Computed values

According to RPBE, a single copper adatom on copper (100) with a quarter-monolayer nitrogen coverage (remark: the same calculation in r2SCAN+rVV10 missed its lab check on metal adatoms; the added element's arrangement is assumed) has an adsorption energy relative to the free atom (negative = bound) of -2.259 eV.

At the RPBE level, a single Mn adatom on Ru(0001) (remark: the same calculation in r2SCAN+rVV10 missed its lab check on metal adatoms) shows an adsorption energy relative to the free atom (negative = bound) of -3.055 eV.